Q: What does r²SCAN on r²SCAN+rVV10 geometries give for an I atom (bonded to Hf, and to 2 Hf of the surface) of intact adsorbed HfI4 on bare m-HfO2(-111) surface (coverage 0.76 × 10¹⁴ cm⁻²)?
A: The Bader charge on I in the ground state is -0.59 e, the Bader charge on core-ionised I, counting the hole's positive charge is 0.05 e and the Bader electron gain ΔN of the adsorbate in response to core ionization (overestimates the transferred charge) is 0.22.

Q: What does DFT (r2SCAN) give for diffusion of interstitial I in rhodium silicide (Pnma, #62) (ground state I on a Si site with the Si kicked out, highest saddle point for migration along [010], I coordinated by 5 Rh and 4 Si, host Rh and Si displaced from lattice sites)?
A: The Bader charge on I is 0.08 e and the Bader atomic volume of iodine is 19.6 Å3.